PBEsol run on GaAlS₂Se in Cm, No. 8, -2.4% uniaxial strain along [010] finished: calculated E_g (direct) = 1.869 eV
PBEsol run on LiSrAs in P4/nmm, No. 129 finished: enthalpy of formation = -1.04 eV per atom